Crystal; Symmetry; Case; Functional; Remark; Result
Ca adatom on the CrB-type CaSi(110) surface with Ca termination; -; ideal surface with the energetically preferred termination; RPBE; "the same calculation in r2SCAN missed its lab check on pure metals' adatoms; this ideal face wouldn't be stable in equilibrium"; "activation energy for migration along [001] 0.70 eV; migration energy perpendicular to [001] 0.75 eV"
zinc blende ZnS; -; P hopping between interstitial positions, path: the lowest for long-range travel, charge -1; r²SCAN; not checked against measurements; migration barrier 0.82 eV
cobalt disilicide; Fm-3m, no. 225; vacancy-mediated Mg diffusion, substitutional on the Si site, paired with V_Si; optB86b-vdW on r2SCAN geometries; "not checked against measurements; an upper bound; activation energies built on it missed their lab check"; "migration energy for three-dimensional diffusion 1.65 eV; highest saddle-point energy for solute jumps, relative to the most stable solute–vacancy pair 0.41 eV"
zirconium nitride; Fm-3m, no. 225; Li hopping between interstitial positions; RPBE on r2SCAN geometries; not checked against measurements; "migration energy for three-dimensional diffusion 1.35 eV; formation energy of the highest transition state for Li migration, referenced to bulk Li 5.41 eV"